At the DFT (LDA) level, Au$_5$Al (Cmmm, orthorhombic) shows a density of states within about 0.2 eV of the Fermi energy of 0.309 states/eV per atom.
At the DFT-r2SCAN level, Al3Au4Zn (P4/mmm) shows a density of states within about 0.2 eV of the Fermi energy of 0.226 states/eV per atom.
At the DFT-HSE06 level, Ti$_4$Zn (I4/mmm, tetragonal) (ε$_{biax}$ = -1.2% in the (100) plane) shows a density of states within about 0.2 eV of the Fermi energy of 0.733 states/eV per atom, a strain energy of 3.756 meV/atom and a mean in-plane stress (negative in compression) of -3.193 GPa.
At the AM05 level, Hf$_2$VNbN$_4$ (P3m1, trigonal) shows a density of states within about 0.2 eV of the Fermi energy of 0.376 states/eV per atom.
At the DFT-r2SCAN level, LaYCuZn (F-43m, cubic) shows a density of states within about 0.2 eV of the Fermi energy of 0.743 states/eV per atom, an average Fermi velocity of 4.070 10⁵ m/s, an isotropically averaged Drude plasma energy of 4.092 eV and an orientationally averaged ρλ figure of merit of 14.72 10⁻¹⁶ Ω m².
At the SCAN level, ScCu2 (P6/mmm) shows a density of states within about 0.2 eV of the Fermi energy of 0.671 states/eV per atom and an average Fermi velocity of 4.829 10⁵ m/s.
At the HSE06+D3(BJ) level, TiMoS$_3$Te (P3m1, trigonal) (P = 4 GPa) shows a density of states within about 0.2 eV of the Fermi energy of 0.221 states/eV per atom, a spin polarisation near the Fermi level of 46.88 % and a highest spin moment of any atom of 0.524 μ_B.
At the r²SCAN+rVV10 level, Au$_3$Sb (I4/mmm, tetragonal) shows a density of states within about 0.2 eV of the Fermi energy of 0.366 states/eV per atom and an average Fermi velocity of 8.401 10⁵ m/s.
According to WC, Cu$_2$InSb$_2$ (P-3m1, trigonal) has a density of states within about 0.2 eV of the Fermi energy of 0.394 states/eV per atom.
According to DFT-HSE06, BaSrTa$_2$O$_6$ (P4/mmm, tetragonal) (applied [001]–[110] shear of +2.4%) has a density of states within about 0.2 eV of the Fermi energy of 0.210 states/eV per atom, a strain energy of 1.442 meV/atom and a τ of 1.482 GPa.
At the rVV10 level, ZrTiZn4 (F-43m) shows a density of states within about 0.2 eV of the Fermi energy of 0.712 states/eV per atom, a spin polarisation near the Fermi level of -27.30 % and a highest spin moment of any atom of 0.999 μ_B.
According to rev-vdW-DF2, CaAgMgSi2 (I-4m2) (on the lattice of CaAgZnSi2) has a density of states within about 0.2 eV of the Fermi energy of 0.196 states/eV per atom.